DFT results

Task: estimate the VASP (PBEsol, Makov-Payne) result for polar HfO2 with an O3c vacancy next to Sn (Δμ(O) = −3 eV).
Answer: thermodynamic trap depth for the first electron 2.67 eV, E_opt of the first trapped electron 3.86 eV and binding energy (BE) 0.162 eV